DFT results

At the DFT (LDA) level, Na₂Re₂AsP (P4mm) (ε_biaxial = +3%, strain plane (001)) shows an electronic density of states near the Fermi level (within about 0.4 eV) of 0.591 states/eV per atom.
According to DFT-PBEsol, Mo substituting for Zr in Zr₂InN MAX phase (1/16 substitution) has an electronic density of states near the Fermi level (within about 0.4 eV) of 0.427 states/eV per atom.
At the DFT-PBE level, LiCu₂P₂ (I4/mmm) shows an electronic density of states near the Fermi level (within about 0.4 eV) of 0.200 states/eV per atom.
According to DFT-PBE, P substituting for N (next to 2 Ti and 4 Zr) in ordered Zr₀.₅Ti₀.₅N (P4/mmm) (1/16 substitution) has an electronic density of states near the Fermi level (within about 0.4 eV) of 0.440 states/eV per atom.
According to DFT-PBEsol, the neutral Nb vacancy in BaSrNb₂O₆ (P4/mmm) (periodic cell with 30 atoms) has an electronic density of states near the Fermi level (within about 0.4 eV) of 0.146 states/eV per atom.
According to DFT-PBEsol, Ag₃In₂Sn (P4/mmm) has an electronic density of states near the Fermi level (within about 0.4 eV) of 0.363 states/eV per atom.
At the DFT (r2SCAN) level, R8 Ge (R-3) shows an electronic density of states near the Fermi level (within about 0.4 eV) of 0.099 states/eV per atom.
According to PBE+D3(BJ), a neutral S-on-As antisite defect in Sb₂AsS₂ (C2/m) (periodic cell with 30 atoms) has an electronic density of states near the Fermi level (within about 0.4 eV) of 0.122 states/eV per atom.